DFT results

Calculations on SnSb2Te4 (R-3m, #166) ([1-100] axis strained uniaxially by -1.5%) with r2SCAN+rVV10 yield an energy relative to the unstrained cell of 1.316 meV/atom and a uniaxial stress, positive in tension of -0.848 GPa. With SevenNet-0 (machine-learned potential), we obtain for FeCr2S4 (C2/m) (-0.8% biaxial strain in the (001) plane) an energy relative to the unstrained cell of 0.518 meV/atom and a mean in-plane stress, positive in tension of -0.766 GPa. With DFT-PBEsol, we obtain for AlCuSe2 (P42/m, #84) (+1.5% isotropic strain within the (001) plane) an energy relative to the unstrained cell of 0.981 meV/atom and a mean in-plane stress, positive in tension of 0.395 GPa. Calculations on ordered Ga0.75Al0.25N (P3m1, #156) (+2.4% equibiaxial strain in (0001), other strain components zero) with DFT-PBEsol yield an energy relative to the unstrained cell of 18.02 meV/atom and a mean in-plane stress, positive in tension of 10.38 GPa. Calculations on Ca3SeC3 (P-6m2, #187) ([0001] axis strained uniaxially by -0.75%) with SG4 yield an energy relative to the unstrained cell of 0.443 meV/atom and a uniaxial stress, positive in tension of -0.939 GPa. Calculations on Ca2PF (Pmmn) (+3% biaxial strain in the (001) plane, other dimensions held) with DFT-PBEsol yield an energy relative to the unstrained cell of 15.64 meV/atom and a mean in-plane stress, positive in tension of 3.766 GPa. With WC, we obtain for HfGeO4 (Cmmm, #65) (+1% isotropic strain within the (001) plane) an energy relative to the unstrained cell of 2.638 meV/atom and a mean in-plane stress, positive in tension of 3.708 GPa. With MACE-MPA-0 (machine-learned potential), we obtain for Y4AsBiSb2 (Cmmm, #65) (-2.4% isotropic strain within the (001) plane) an energy relative to the unstrained cell of 12.57 meV/atom and a mean in-plane stress, positive in tension of -2.995 GPa. Calculations on Zn4SeS2Te (I-4, #82) (-1% isotropic strain within the (100) plane) with PET-MAD-S 1.6 (machine-learned potential) yield an energy relative to the unstrained cell of 0.983 meV/atom and a mean in-plane stress, positive in tension of -0.770 GPa. Calculations on zinc-blende CdS (F-43m) (+0.8% uniaxial strain along [111]) with DFT-PBEsol yield an energy relative to the unstrained cell of 0.343 meV/atom and a uniaxial stress, positive in tension of 0.559 GPa. With DFT-r2SCAN, we obtain for CdBe4Te5 (I-4m2, #119) ([001] axis strained uniaxially by +0.8%) an energy relative to the unstrained cell of 0.341 meV/atom and a uniaxial stress, positive in tension of 0.551 GPa. Calculations on gamma′-Co4N (+3% equibiaxial strain in (111), other strain components zero) with SevenNet-0 (machine-learned potential) yield an energy relative to the unstrained cell of 28.10 meV/atom and a mean in-plane stress, positive in tension of 13.29 GPa. Calculations on Sn5PbSe6 (C2/m, #12) (sheared by +3.6% between the [001] and [010] axes) with DFT-PBEsol yield an energy relative to the unstrained cell of 3.646 meV/atom and a shear stress of 1.218 GPa. With PET-OMAD-S (machine-learned potential), we obtain for Pb7Sn3 (C2/m) (+2% biaxial strain in the (001) plane) an energy relative to the unstrained cell of 2.590 meV/atom and a mean in-plane stress, positive in tension of 0.700 GPa. Calculations on Al2NiMo (Fm-3m, #225) (+3% equibiaxial strain in (001), other strain components zero) with DFT-HSE06 (remark: doubtful) yield an energy relative to the unstrained cell of 26.73 meV/atom. Calculations on beta-TiAl2O5 (+0.75% isotropic strain within the (100) plane) with PET-MAD-S 1.6 (machine-learned potential) yield an energy relative to the unstrained cell of 1.040 meV/atom and a mean in-plane stress, positive in tension of 2.156 GPa. Calculations on K4SiGeP4 (I222) (+2% uniaxial strain along [001]) with PET-MAD-S 1.6+D3(BJ) (machine-learned potential) yield an energy relative to the unstrained cell of 1.573 meV/atom and a uniaxial stress, positive in tension of 0.895 GPa. With MACE-MPA-0 (machine-learned potential), we obtain for cubic perovskite YbCsCl3 (Pm-3m, #221) (+2.4% strain along the [110] axis, no transverse cell relaxation) an energy relative to the unstrained cell of 2.454 meV/atom and a uniaxial stress, positive in tension of 0.993 GPa. With DFT-PBEsol, we obtain for HgNa2Se2 (I4/mmm, #139) (-1.6% isotropic strain within the (001) plane) an energy relative to the unstrained cell of 2.503 meV/atom and a mean in-plane stress, positive in tension of -0.897 GPa. With DFT-PBEsol, we obtain for Zn2GeTe4 (I-42m, #121) ([100] axis strained uniaxially by +0.75%) an energy relative to the unstrained cell of 0.168 meV/atom and a uniaxial stress, positive in tension of 0.242 GPa. Calculations on WO3 (P-421m, #113) (-2.25% isotropic strain within the (100) plane) with DFT-r2SCAN (remark: doubtful: the cells may differ in a second way, such as a distortion that only some of them made, so their differences needn't come from the stated change) yield an energy relative to the unstrained cell of 0.890 meV/atom. With DFT-PBEsol, we obtain for rock-salt SrSe (Fm-3m) (-3.6% biaxial strain in the (001) plane, other dimensions held) an energy relative to the unstrained cell of 34.19 meV/atom and a mean in-plane stress, positive in tension of -5.607 GPa. With GAM, we obtain for BaO2 (Cmcm, #63) ([010] axis strained uniaxially by -1.2%) (remark: doubtful: it relaxed to a cell whose proportions differ from the given one's by over 8%) an energy relative to the unstrained cell of 0.161 meV/atom and a uniaxial stress, positive in tension of -0.070 GPa. Calculations on Be4CdS2Se3 (Imm2, #44) (+3% strain along the [010] axis, no transverse cell relaxation) with PET-OMat-S (machine-learned potential) yield an energy relative to the unstrained cell of 6.435 meV/atom and a uniaxial stress, positive in tension of 3.661 GPa.